With PBEsol+SOC, we obtain for the (11-20) surface of BaPdAs (P-6m2) (8.6 Å film) an electronic density of states near the Fermi level (within about 0.2 eV) of 0.779 states/eV per atom.

With HSE06 hybrid DFT, we obtain for the (11-20) facet of Hf6CN2 (P-31m, No. 162) (11.1 Å thick) an electronic density of states near the Fermi level (within about 0.2 eV) of 0.564 states/eV per atom.

With DFT (PBEsol), we obtain for the (0 1 0) facet of Ti-Ir compound Ti6Ir5 (Cmmm, No. 65) (19.0 Å thick) an electronic density of states near the Fermi level (within about 0.2 eV) of 0.761 states/eV per atom.

Calculations on a sheet of HfSbTe4 (C2/m) (1 layer) with optB86b-vdW yield an electronic density of states near the Fermi level (within about 0.2 eV) of 0.411 states/eV per atom.